First-principles data

the gas-phase reaction HfCl3(OSiMe3) → HfCl3 + OSiMe3 was studied in r2SCAN-D4//PBE0-D3(BJ) (remark: not checked against measurements), where its bond dissociation enthalpy at 298 K equals 569.5 kJ/mol.
Within r2SCAN, an O atom (bonded to 2 Ga and 2 Zn; 2.76 Å from the defect) at an O vacancy holding one H (charge +1; as H on metal; the missing O was bonded to 1 In and 2 Ga; nearest metals Ga at 1.8 Å, In at 2.1 Å, Ga at 2.8 Å, Ga at 3.2 Å and Ga at 3.2 Å) in amorphous InGaZnO_x (In/Ga/Zn molar ratio 1/3/2) (remark: such values missed their lab check; a learned potential made the glass) is found to have a ¹⁷O quadrupole coupling constant (C_Q) of -2.25 MHz and a ηQ of 0.79.
Within HSE06 (relaxed in HSE06) + transition-state theory with r2SCAN prefactors, O-site vacancy in the amorphous phase of Ga2O3 (180-atom sample no. 4) (remark: a learned potential made the glass; not checked against measurements; corrected for the glass's own relaxation; a lower path may be missing) is found to have an Arrhenius activation energy of the defect diffusivity (q = +2, 100–400 °C) of 1.48 eV and a log10 of the pre-exponential factor of the diffusion coefficient in cm²/s, q = +2, from 100 to 400 °C of -1.8.
Within r2SCAN+rVV10//rev-vdW-DF2, CH3C adsorbed on Co/Si-terminated CoSi2(110) (1.21 nm² cell) (remark: not checked against measurements; the surface itself rearranges; may be too high, as it was run without spin) is found to have an average formation energy per adsorbed species at 8.2 per square nanometre, relative to CH4 and H2 in the gas phase of 2.10 eV and an average formation energy per adsorbed species at 9.9 per square nanometre, relative to CH4 and H2 in the gas phase of 2.30 eV.
the gas-phase dissociation TaCl2(NMe2)⁺ → TaCl(NMe2) + Cl⁺ was studied in ωB97M-V//ωB97X-D3(BJ) (remark: not checked against measurements; a ground state's spin is unsure; spin-contaminated), where its reaction energy for dissociation at 0 K equals 11.26 eV.
the gas-phase dissociation Rh(PF3)3 → Rh(PF3)2 + PF3 was studied in r2SCAN-D4//ωB97X-D3(BJ) (remark: not checked against measurements), where its bond dissociation energy D_0 equals 1.52 eV.
Within r2SCAN, SrPtSb [P-6m2] (r2SCAN structure) (remark: without dispersion, so weakly bound layers or chains may lie too far apart) is found to have an a-axis ρ₀λ figure of merit in the constant-mean-free-path approximation of 13.5 ×10⁻¹⁶ Ω m², a (ρ₀λ)_c, constant mean free path of 28.9 ×10⁻¹⁶ Ω m² and a resistivity times electron mean free path (same λ for all states, from the directional mean of the conductivity) of 16.4 ×10⁻¹⁶ Ω m².
Within ωB97M-V//ωB97X-D3(BJ), the F-loss channel forming MoOF2⁻ in DEA to gaseous MoOF3 (remark: not checked against measurements) is found to have a 0 K thermochemical threshold energy of 2.88 eV.